Simulation summary

We ran r2SCAN+rVV10 on a freestanding (001)-oriented antipolar Pbca ZrO$_2$ thin film with a thickness of 6 cation layers (indexed on a 10.1 × 5.3 × 5.1 Å cell, bare, doped with 1 Al for Zr and 1 interstitial H per 53 Å² cell, dopants in the middle layers) (remark: not checked against measurements; includes a lasting rearrangement of the host; includes a rearrangement of a face) and found that its Al solution energy with α-Al2O3 and H$_2$O as reactants and monoclinic ZrO$_2$ as product is 0.940 eV per Al and its magnitude of the dopant-induced change in the vacuum potential step across the slab is 1.07 eV.